| Compound | Symmetry | Case | Method | Remark | Result |
|---|---|---|---|---|---|
| CuLaNiSi | P-6m2 | - | PBEsol | doubtful | resistivity from phonons at 300 K (along c) 97.16 μΩ cm |
| As4MgSn2Zn | I-4 | - | PBEsol | - | lowest optical phonon at the zone centre (negative if imaginary) 56.26 cm⁻¹ |
| Cu2GaInS4 | I-42m | - | LMBJ | - | mean electron mass 0.22 m_e |
| GeMgN2 | R-3m | uniaxial strain ∥ [11-20]: -0.5% | PBEsol | - | lowest optical phonon at the zone centre (negative if imaginary) 212.0 cm⁻¹; lattice thermal conductivity across the c axis at 300 K 20.55 W/(m K); mean lattice thermal conductivity at 300 K with a single isotope of each element 19.84 W/(m K) |